## ZnMg3KAsO3 (Amm2)
SevenNet-0 (machine-learned potential) results
remark: doubtful: the cell and its end members may not have kept one structure
ΔE_mix vs. P-6m2 KZn4AsO3 and P-6m2 KMg4AsO3: -19.38 meV/atom